Within DD-PBE0 on HSE06 geometries, a Ni-on-Zr substitution (NiZr) in monoclinic zirconium(IV) oxide in P21/c (charge +2, spin 1, about C1 symmetry, nucleus: O with 3 Zr at 2.06 to 2.14 Å, 4.73 Å from the atom with the most spin) (remark: a lower, rearranged state exists) is found to have an isotropic hyperfine parameter a for ¹⁷O of -4.42 MHz, an axial component of the ¹⁷O hyperfine tensor, (A∥ − A_iso)/2 of -6.03 MHz, a ¹⁷O nuclear quadrupole coupling e²Qq/h of -0.62 MHz and a Voronoi spin population of the atom of 0.070 electrons.
Pd on Ti's site in rutile TiO2 in P42/mnm (charge -1, spin 1/2, about D2h symmetry, nucleus: O with 2 Ti at 1.88 to 1.97 Å and 1 Pd at 2.02 Å, 2.02 Å from the atom with the most spin, mean of 4 alike) was studied in hybrid DFT (HSE06), where its isotropic hyperfine parameter a for ¹⁷O equals -15.8 MHz, its axial component of the ¹⁷O hyperfine tensor, (A∥ − A_iso)/2 equals -1.97 MHz, its ¹⁷O nuclear quadrupole coupling e²Qq/h equals -5.69 MHz, its nuclear quadrupole coupling asymmetry η equals 0.50, its Voronoi spin population of the atom equals 0.009 electrons and its Ns↑ − Ns↓ in the atom's PAW sphere equals 0.002 electrons.
A F-on-O substitution adjacent to a F-on-O substitution (FO–FO) in zircon-type hafnium(IV) silicate (charge +1, spin 1/2, about C2 symmetry, nucleus: O with 1 Si at 1.63 Å and 2 Hf at 2.12 to 2.26 Å, 3.49 Å from the atom with the most spin, mean of 2 alike) was studied in hybrid DFT (HSE06) (remark: this charge is never the stable one), where its isotropic hyperfine parameter a for ¹⁷O equals -1.39 MHz, its axial component of the ¹⁷O hyperfine tensor, (A∥ − A_iso)/2 equals -0.56 MHz, its ¹⁷O nuclear quadrupole coupling e²Qq/h equals -2.86 MHz, its nuclear quadrupole coupling asymmetry η equals 0.89, its Voronoi spin population of the atom equals 0.003 electrons and its PAW-sphere p spin population of the atom equals 0.002 electrons.
Within hybrid DFT (HSE06), a Lu-on-Hf substitution (LuHf) in hafnium(IV) oxide in Pca21 (charge +1, spin 1, about C1 symmetry, nucleus: O with 2 Hf at 2.02 to 2.13 Å and 1 Lu at 2.39 Å, 2.96 Å from the atom with the most spin) (remark: a lower, rearranged state exists; the electron may be partly the host's own) is found to have an isotropic hyperfine parameter a for ¹⁷O of -21.1 MHz, an axial component of the ¹⁷O hyperfine tensor, (A∥ − A_iso)/2 of -31.6 MHz, a ¹⁷O nuclear quadrupole coupling e²Qq/h of -6.64 MHz, a nuclear quadrupole coupling asymmetry η of 0.42, a Voronoi spin population of the atom of 0.397 electrons and a Ns↑ − Ns↓ in the atom's PAW sphere of 0.008 electrons.
A S-on-O substitution (SO) in beta-gallium sesquioxide in C2/m (charge +1, spin 1/2, on the O site with 3 Ga at a mean 1.91 Å, about C1 symmetry, nucleus: O with 4 Ga at 1.89 to 2.12 Å, 2.92 Å from the atom with the most spin) was studied in PBEsol on HSE06 geometries (remark: this charge is never the stable one), where its isotropic hyperfine parameter a for ¹⁷O equals -10.4 MHz, its axial component of the ¹⁷O hyperfine tensor, (A∥ − A_iso)/2 equals -5.23 MHz, its ¹⁷O nuclear quadrupole coupling e²Qq/h equals -2.10 MHz and its Voronoi spin population of the atom equals 0.032 electrons.
Within DD-PBE0 on HSE06 geometries, Ti on Mg's site next to a vacancy of O in MgO in Fm-3m (charge -1, spin 3/2, about C4v symmetry, nucleus: O with 6 Mg at 2.06 to 2.15 Å, 3.57 Å from the atom with the most spin, mean of 4 alike) is found to have an isotropic hyperfine parameter a for ¹⁷O of -7.25 MHz, an axial component of the ¹⁷O hyperfine tensor, (A∥ − A_iso)/2 of -1.02 MHz, a ¹⁷O nuclear quadrupole coupling e²Qq/h of 0.26 MHz and a Voronoi spin population of the atom of 0.020 electrons.
Within PBEsol on HSE06 geometries, a Na-on-Zn substitution adjacent to an O vacancy (NaZn–VO) in wurtzite zinc monoxide (charge 0, spin 1/2, about Cs symmetry, nucleus: O with 4 Zn at 1.93 to 2.01 Å, 4.6 Å from the atom with the most spin) (remark: this charge is never the stable one) is found to have an isotropic hyperfine parameter a for ¹⁷O of -12.7 MHz, an axial component of the ¹⁷O hyperfine tensor, (A∥ − A_iso)/2 of -3.55 MHz, a ¹⁷O nuclear quadrupole coupling e²Qq/h of -1.02 MHz and a Voronoi spin population of the atom of 0.023 electrons.
Within hybrid DFT (HSE06), an O vacancy adjacent to the H interstitial (V_O–H_i) in zircon (ZrSiO4) (charge 0, spin 1/2, about Cs symmetry, nucleus: O with 1 Si at 1.63 Å and 2 Zr at 2.09 to 2.27 Å, 5.83 Å from the atom with the most spin) (remark: this charge is never the stable one) is found to have an isotropic hyperfine parameter a for ¹⁷O of -9.94 MHz, an axial component of the ¹⁷O hyperfine tensor, (A∥ − A_iso)/2 of -0.63 MHz, a ¹⁷O nuclear quadrupole coupling e²Qq/h of -2.98 MHz, a nuclear quadrupole coupling asymmetry η of 0.70, a Voronoi spin population of the atom of 0.007 electrons and a Ns↑ − Ns↓ in the atom's PAW sphere of 0.001 electrons.
The H interstitial adjacent to the H interstitial (H_i–H_i) in cubic yttrium sesquioxide (charge -1, spin 1/2, about C3 symmetry, nucleus: O with 4 Y at 2.26 to 2.35 Å and 1 H at 2.40 Å, 2.4 Å from the atom with the most spin, mean of 3 alike) was studied in DD-PBE0 on HSE06 geometries (remark: this charge is never the stable one), where its isotropic hyperfine parameter a for ¹⁷O equals -21.4 MHz, its axial component of the ¹⁷O hyperfine tensor, (A∥ − A_iso)/2 equals -13.0 MHz, its ¹⁷O nuclear quadrupole coupling e²Qq/h equals -1.15 MHz and its Voronoi spin population of the atom equals 0.074 electrons.
A F-on-O substitution adjacent to a Mg-on-Al substitution (FO–MgAl) in alpha-aluminum(III) oxide (charge +1, spin 1/2, about C1 symmetry, nucleus: O with 3 Al at 1.88 to 2.08 Å and 1 Mg at 2.22 Å, with the most spin) was studied in hybrid DFT (HSE06) (remark: HSE06, which gave the structure, may spread the hole too far), where its isotropic hyperfine parameter a for ¹⁷O equals -49.9 MHz, its axial component of the ¹⁷O hyperfine tensor, (A∥ − A_iso)/2 equals -110 MHz, its ¹⁷O nuclear quadrupole coupling e²Qq/h equals -12.0 MHz, its nuclear quadrupole coupling asymmetry η equals 0.21, its Voronoi spin population of the atom equals 0.702 electrons and its Ns↑ − Ns↓ in the atom's PAW sphere equals 0.011 electrons.
A Zr-on-Si substitution adjacent to the Cu interstitial (Zr_Si–Cu_i) in α-quartz silicon(IV) oxide in P3221 (charge 0, spin 1/2, about C1 symmetry, nucleus: O with 2 Si at 1.63 to 1.64 Å and 1 Cu at 2.19 Å, 2.19 Å from the atom with the most spin) was studied in DD-PBE0 on HSE06 geometries (remark: this charge is never the stable one), where its isotropic hyperfine parameter a for ¹⁷O equals -20.6 MHz, its axial component of the ¹⁷O hyperfine tensor, (A∥ − A_iso)/2 equals -1.73 MHz, its ¹⁷O nuclear quadrupole coupling e²Qq/h equals -5.26 MHz and its Voronoi spin population of the atom equals 0.016 electrons.
Within PBEsol on HSE06 geometries, an Al-on-Zr substitution adjacent to a Ti-on-Hf substitution (AlZr–TiHf) in ordered Hf0.5Zr0.5O2 in Pc (polar orthorhombic phase, Hf and Zr in alternate (001) planes, charge 0, spin 1/2, about C1 symmetry, nucleus: O with 1 Al at 1.98 Å, 1 Zr at 2.03 Å and 1 Hf at 2.14 Å, 2.47 Å from the atom with the most spin) (remark: a lower, rearranged state exists) is found to have an isotropic hyperfine parameter a for ¹⁷O of -13.7 MHz, an axial component of the ¹⁷O hyperfine tensor, (A∥ − A_iso)/2 of -24.8 MHz, a ¹⁷O nuclear quadrupole coupling e²Qq/h of -1.77 MHz and a Voronoi spin population of the atom of 0.159 electrons.
A Mg-on-Ti substitution adjacent to an O vacancy (MgTi–VO) in tetragonal strontium titanium trioxide in I4/mcm (charge +1, spin 1/2, on the O site with 4 Sr and 2 Ti at a mean 2.49 Å, about C1 symmetry, nucleus: O with 2 Ti at 1.90 to 2.05 Å and 2 Sr at 2.62 to 2.68 Å, 2.85 Å from the atom with the most spin) was studied in r²SCAN on HSE06 geometries (remark: this charge is never the stable one; some of the distortion may be the host's own; in a test radical the isotropic part was over 25% off the all-electron value), where its isotropic hyperfine parameter a for ¹⁷O equals -7.18 MHz and its axial component of the ¹⁷O hyperfine tensor, (A∥ − A_iso)/2 equals -6.99 MHz.
Within DD-PBE0 on HSE06 geometries, an O-on-N substitution adjacent to a N vacancy (ON–VN) in boron nitride in F-43m (charge +1, spin 1/2, about Cs symmetry, nucleus: O with 3 B at 1.54 to 1.55 Å, part of the defect, 2.27 Å from the atom with the most spin) (remark: this charge is never the stable one) is found to have an isotropic hyperfine parameter a for ¹⁷O of -35.5 MHz, an axial component of the ¹⁷O hyperfine tensor, (A∥ − A_iso)/2 of -4.95 MHz, a ¹⁷O nuclear quadrupole coupling e²Qq/h of 6.70 MHz and a Voronoi spin population of the atom of 0.034 electrons.
Within DD-PBE0 on HSE06 geometries, a Zn-on-Ge substitution (ZnGe) in tetragonal germanium(IV) oxide (charge +1, spin 3/2, about C2h symmetry, nucleus: O with 3 Ge at 1.89 to 1.90 Å, 2.62 Å from the atom with the most spin, mean of 4 alike) is found to have an isotropic hyperfine parameter a for ¹⁷O of -1.34 MHz, an axial component of the ¹⁷O hyperfine tensor, (A∥ − A_iso)/2 of -1.97 MHz, a ¹⁷O nuclear quadrupole coupling e²Qq/h of 7.65 MHz and a Voronoi spin population of the atom of 0.032 electrons.
Within hybrid DFT (HSE06), a Co-on-In substitution (CoIn) in cubic diindium trioxide (charge -1, spin 3/2, on the In site with 6 O at a mean 2.19 Å, about C2 symmetry, nucleus: O with 3 In at 2.11 to 2.16 Å and 1 Co at 2.24 Å, 2.24 Å from the atom with the most spin, mean of 2 alike) is found to have an isotropic hyperfine parameter a for ¹⁷O of -8.38 MHz, an axial component of the ¹⁷O hyperfine tensor, (A∥ − A_iso)/2 of -2.43 MHz, a ¹⁷O nuclear quadrupole coupling e²Qq/h of 2.74 MHz, a nuclear quadrupole coupling asymmetry η of 0.20, a Voronoi spin population of the atom of 0.030 electrons and a Ns↑ − Ns↓ in the atom's PAW sphere of 0.003 electrons.
Within PBEsol on HSE06 geometries, a Si-on-La substitution adjacent to a Zr-on-La substitution (SiLa–ZrLa) in hexagonal lanthanum sesquioxide in P-3m1 (charge +1, spin 1/2, about Cs symmetry, nucleus: O with 5 La at 2.45 to 2.89 Å, 3.31 Å from the atom with the most spin, mean of 2 alike) (remark: this charge is never the stable one) is found to have an isotropic hyperfine parameter a for ¹⁷O of -6.05 MHz, an axial component of the ¹⁷O hyperfine tensor, (A∥ − A_iso)/2 of -1.13 MHz, a ¹⁷O nuclear quadrupole coupling e²Qq/h of 0.82 MHz and a Voronoi spin population of the atom of 0.016 electrons.
Within r²SCAN on HSE06 geometries, an O-on-N substitution adjacent to a N vacancy (ON–VN) in wurtzite gallium mononitride in P63mc (charge +1, spin 1/2, about Cs symmetry, nucleus: O with 4 Ga at 1.97 to 2.10 Å, part of the defect, 2.1 Å from the atom with the most spin) (remark: in a test radical the isotropic part was over 25% off the all-electron value) is found to have an isotropic hyperfine parameter a for ¹⁷O of -105 MHz and an axial component of the ¹⁷O hyperfine tensor, (A∥ − A_iso)/2 of -8.69 MHz.
A Ru-on-Sn substitution (RuSn) in cassiterite (tin(IV) oxide) (charge +1, spin 3/2, about D2h symmetry, nucleus: O with 3 Sn at 2.06 to 2.07 Å, 4.25 Å from the atom with the most spin, mean of 8 alike) was studied in DD-PBE0 on HSE06 geometries, where its isotropic hyperfine parameter a for ¹⁷O equals -0.35 MHz, its axial component of the ¹⁷O hyperfine tensor, (A∥ − A_iso)/2 equals -0.29 MHz, its ¹⁷O nuclear quadrupole coupling e²Qq/h equals 6.65 MHz and its Voronoi spin population of the atom equals 0.003 electrons.